Calculated properties

Ta3V3N10 (Amm2), +1% biaxial strain in the (001) plane, other dimensions held by r2SCAN (remark: doubtful) -> electron effective mass m* 1.00 mₑ